Compound	Space group	Functional	Result
gold monosulfide (AuS)	#12	r²SCAN+rVV10	one-dimensional r.m.s. amplitude of vibration of gold atoms at 298 K 0.116 angstrom; one-dimensional r.m.s. amplitude of vibration of sulfur atoms at 298 K 0.112 angstrom
LaAlTeO6	P-31c	r2SCAN meta-GGA	V/N 13 Å3/atom